With vdW-DF-cx, we obtain for Si-site Bi (site 2 of 2) in lanthanum disilicate (space group P2_1/m, No. 11) (12.5% Bi substitution) a net spin moment of the cell of 1 μB and a largest spin moment on one atom of 0.276 μB.
With RPBE, we obtain for In-site Zn in Zr2InC MAX phase (12.5% Zn substitution) a density of states within about 0.4 eV of the Fermi level of 0.392 states/eV per atom.
Calculations on Cd substituting for Au in hcp Au (space group P63/mmc) (1 in 36) with PBE (remark: doubtful) yield a substitution energy of -0.47 eV.
Calculations on niobium(V) oxide (space group Cm, No. 8) with PBEsol yield a formation energy of -2.67 eV per atom. In experiments on Nb2O5 (phase not stated), the formation enthalpy is -1903.3 kJ/mol.
Calculations on the (110) surface of TiMoSi4 (space group F222) (8.1 Å film) with PBEsol yield a mean distance to the nearest neighbour of 2.480 Å, a distance between the film's outermost nuclei of 7.275 Å and a shortest distance between two atoms of 2.424 Å.
With HSE06, we obtain for the (110) zinc-blende aluminum arsenide surface (space group F-43m, No. 216) (6.0 Å slab) a calculated band gap of 0.85 eV. In experiments on bulk AlAs (F-43m), the band gap is 2.16 eV (298 K).
Calculations on Si-site Al in ordered Si0.5Ge0.25Sn0.25 (space group P-4m2, No. 115) (on 1 of 16 sublattice sites) with PBE yield a lattice constant a of 4.128 Å, a lattice constant c of 5.879 Å, a mean distance from the doped site to its 4 nearest neighbours of 2.571 Å and a change in volume per atom of 0.562 %.
With PET-OMat-S (machine-learned potential), we obtain for a neutral vacancy on the Pt sublattice (next to 6 Se) in ordered PtS0.5SeTe0.5 (space group P3m1, No. 156) (24-atom cell, chemical potentials of the pure elements) (remark: doubtful: it includes the strain energy of another functional's geometry) a formation energy of 2.58 eV.
Calculations on the (0001) surface of A-type Y2O3 (space group P-3m1) (5.9 Å film) with PBEsol yield a calculated band gap of 3.90 eV. As measured, bulk Y2O3 (Ia-3) has a band gap of 5.6 eV (approximate value).
Calculations on RbAuIBr2 (space group P-1, No. 2) with MS2 (remark: doubtful: it includes the strain energy of another functional's geometry) yield an energy of mixing from RbAuI3 and RbAuBr3 in the C2/m structure of -2.977 meV/atom.
Calculations on the (010) HfSnO4 surface (space group Cmmm, No. 65) (10.4 Å slab) with PBE yield a surface energy of 1.18 J/m².
Calculations on As substituting for Te in WMoSe3Te (space group P3m1) (1 in 4) with SevenNet-0 (machine-learned potential) (remark: doubtful: it includes the strain energy of another functional's geometry) yield a substitution energy of 0.01 eV.
With PBE, we obtain for a neutral Al vacancy in AlInO3 (space group R3c) (40-atom cell) a net spin moment of the cell of 2.993 μB and a largest spin moment on one atom of 0.294 μB.
With WC, we obtain for the (001) rock-salt indium(III) nitride surface (space group Fm-3m, No. 225) (7.0 Å slab) a density of states within about 0.2 eV of the Fermi level of 0.128 states/eV per atom.
With MACE-MPA-0 (machine-learned potential), we obtain for the (11-20) Cd2PCl surface (space group R3m, No. 160) (6.5 Å slab) a surface energy of 0.19 J/m².
With SevenNet-0 (machine-learned potential), we obtain for ordered In0.8Ga0.2P0.2As0.8 (space group Imm2, No. 44) a formation energy of -0.24 eV per atom.